Computed values

monoclinic Te6ICl2 [C2/m] by DD-r2SCANH with spin-orbit coupling → excess of the least direct gap over the band gap by DD-r2SCANH 0.10 eV
Sr2CrWO6 [I4/m] by r2SCAN+U → formation energy -2.7 eV per atom
K2CrReO6 [Fm-3m] by r2SCAN+U → volume 12 Å³ per atom
orthorhombic Be2B2O5 [Pna21] by DFT (r2SCAN) → net magnetic moment 0.0 μB per atom